First-principles data

Task: estimate the r²SCAN+rVV10 result for a sheet of SnSe (space group P21/m) (4 layers) (remark: doubtful: the cells may differ in a second way, such as a distortion that only some of them made, so their differences needn't come from the stated change).
Answer: electron effective mass m* 0.16 m_e

Task: estimate the DFT (r2SCAN) result for Sc2AsPO6 (space group R3m, #160) (remark: doubtful).
Answer: electron effective mass m* 3.08 m_e

Q: What does rVV10 give for a sheet of BaBi2O4 (space group R-3m, #166) (2-layer slab)?
A: The electron effective mass m* is 2.51 m_e.

Q: What does HLE16 give for Mg3Lu2ScN3O3 (space group C2/m, #12)?
A: The electron effective mass m* is 0.38 m_e.